| formula | symmetry | method | E_f [eV atom⁻¹] |
|---|---|---|---|
| tetragonal Hf2SnGeO8 | I-42m | r2SCAN | -2.7 |
| tetragonal CuGe2BP4 | I-4 | r²SCAN+rVV10 | -0.2 |
| cubic BaSnO3 | Pm-3m | PBEsol | -2.3 |
| tetragonal Ta3Ge | P4_2/n | r2SCAN | -0.3 |
| cubic WRu15Si16 | Fm-3m | r2SCAN | -0.6 |
| monoclinic Cu2ZnSiTe4 | Pc | r2SCAN | -0.2 |
| ScCo3C | Pm-3m | r2SCAN | -0.2 |
| Mg32V7MoO40 | P4/m | r²SCAN+U | -2.8 |
| orthorhombic Sr2Ca(SO4)F4 | Pmma | HSE06 | -3.2 |
| Ba2GaTaO6 | Fm-3m | HSE06 | -2.8 |
| monoclinic Ti47VBeGe47 | Pm | r2SCAN | -0.6 |
| tetragonal MnCo | P4/mmm | PBEsol | -0.1 |
| orthorhombic RhPt6Ge | Cmcm | r2SCAN | -0.2 |
| orthorhombic Mg4CdTeSe4 | Imm2 | r²SCAN+rVV10 | -1.2 |
| BaLa3Cu2N4 | Amm2 | r2SCAN | -1.0 |
| tetragonal Li5Zn2GaN4 | I-4 | r2SCAN | -0.5 |